Calculations on the La–F bond in gas-phase LaF with r2SCAN-D4//ωB97X-D3(BJ) (remark: not checked against measurements; includes a large, rough spin-orbit shift; an atom's spin-orbit lowering may be too small) yield a dissociation energy at 0 K of 6.61 eV.

With rev-vdW-DF2, we obtain for one P atom filling a single Al vacancy 4.3 Å beneath the Al/Rh-terminated (110) facet of RhAl a height h of P above the top atoms of the bare surface of -4.31 angstrom, a Δr(P) relative to the lattice site of 0.01 angstrom, a distance between P and the closest Rh atom of 2.43 angstrom, a Bader charge of the phosphorus atom of -0.03 e and a largest atomic displacement in the host lattice of 0.11 angstrom.

Calculations on the BF₃⁻ + H₂O⁺ ion-pair channel of gas-phase BF₃(OH₂) under electron impact with CCSD(T)//ωB97X-D3(BJ) (remark: not checked against measurements) yield a reaction threshold energy from thermochemistry at 0 K of 13.47 eV.

With ωB97X-V, we obtain for the MoF₆ + HCOOH → Mo(HCOO)F₅ + HF protolysis transition state in the gas phase (singlet PES) an imaginary-mode wavenumber (magnitude) of 80 cm^-1 and a q_Hirshfeld (first reactant fragment) of -0.05 e.

With HSE06, we obtain for Mo substituting for Si in sinoite (Si₂ON₂) a PL FWHM (300 K, electron capture, initial charge +1) of 0.76 eV.

With r2SCAN, we obtain for an O atom (bonded to 1 In and 2 Zn; 1.88 Å from the defect) at interstitial H (charge -1; as a hydroxyl; nearest metals Zn at 2.3 Å, In at 2.5 Å, In at 2.6 Å, In at 3.0 Å and Ga at 3.5 Å) in low-density a-InGaZnO₄ model with ρ = 5.53 g·cm⁻³ (remark: not checked against measurements; a learned potential made the glass; metals trap two of the electrons, and in HSE06 such forms are almost never as stable as charge +1; includes a lasting rearrangement of the glass; without the cell's charged background, about 0.2 eV higher per unit of positive charge; with the core hole its sign may differ) an O 1s binding energy shift in the initial-state approximation, relative to the O mean in the pristine film of -0.47 eV and an O 1s binding energy shift without final-state effects, relative to the same atom in the absence of the defect of -0.08 eV.

Calculations on acetylacetone (enol) adsorbed on amorphous WO3 with 4.1 OH per nm² (a model of tungsten's native oxide) (1.46 nm² cell) with r2SCAN+rVV10 (remark: one patch of a glass that a learned potential made) yield a closest approach of the molecule's O to any surface W atom of 2.27 angstrom, a closest approach of the molecule's H to any surface O atom of 2.26 angstrom and a Q_Bader(adsorbate) of 0.11 e.

With rev-vdW-DF2//r2SCAN+rVV10, we obtain for the reaction O-Ru(EtCp)* + N2H4 → O-Ru(NHNH2)* + EtCpH (co-reactant's ligand exchange; following O-H* + Ru(EtCp)(dmpd) → O-Ru(EtCp)* + Hdmpd; the grafted Ru is bonded to one O and one OH of the surface; dmpd = 2,4-dimethylpentadienyl) on α-cristobalite SiO₂(101) with single silanols (one OH per surface Si) at 4.9 per nm² (1.63 nm² supercell) (remark: not checked against measurements; the reference surface relaxed to a lower form) a reactant adsorption energy (negative if bound) of -1.47 eV, a reaction energy from separated reactants to separated products of 2.39 eV, a reaction energy ΔE, separated reactants → separated products, at the most favorable site found of 2.14 eV, a ΔE_rxn from the separated reactants to the adsorbed products, prior to desorption of -0.39 eV and a desorption energy E_des (gaseous product) of 2.78 eV.

Calculations on polar orthorhombic Hf₀.₅Zr₀.₅O₂ (space group Pca2_1) with 3.12% of the cations replaced by Sc and 3.12% by Ta (0 GPa, Hf₁₅Zr₁₅ScTaO₆₄ quasirandom supercell, single configuration) with HSE06 (remark: not checked against measurements) yield a polycrystalline bulk modulus in the Hill approximation of 212 GPa and a Hill average of the shear modulus, μH of 113 GPa.

Calculations on a 5-layer stack of WS2 in AbA CaC AcA CbC BcB stacking (sites lettered from the bottom, anions in capitals) with HSE06 on r2SCAN+rVV10 geometries (remark: not checked against measurements) yield a site-averaged electrostatic potential difference φ_2 − φ_1 (layers indexed bottom to top) of 54.5 mV, a site-averaged electrostatic potential difference φ_3 − φ_2 (layers indexed bottom to top) of 0.2 mV, a site-averaged electrostatic potential difference φ_4 − φ_3 (layers indexed bottom to top) of -49.7 mV and a site-averaged electrostatic potential difference φ_5 − φ_4 (layers indexed bottom to top) of -6.8 mV.

With harmonic transition-state theory on rev-vdW-DF2, we obtain for Ru(cyclo[CH₂CHCHCHCHCH])(CO)₃* → Ru(CO)₃* + cyclo[CH₂CHCHCHCHCH]* on Al-terminated RuAl(100) (remark: this method missed its lab check on barriers) a decadic logarithm of the forward rate coefficient in s⁻¹ at 200 °C of 12.1, a decadic logarithm of the forward rate coefficient in s⁻¹ at 300 °C of 12.3, a decadic logarithm of the forward rate coefficient in s⁻¹ at 400 °C of 12.4 and a 300 °C reverse rate constant per site at unit coverages, log10(k/s⁻¹) of -5.4.

With r2SCAN+rVV10, we obtain for HCl adsorbed on fluorinated bixbyite In2O3(111), with 3.4 bridging F per nm² (coverage 0.56 per nm², reacted: split into Cl (on In) and H (on O), 1 Cl-H bond opened) (remark: not checked against measurements; other products may be lower) an adsorption energy of the reacted state relative to the gas-phase molecule (negative if exothermic) of -1.78 eV.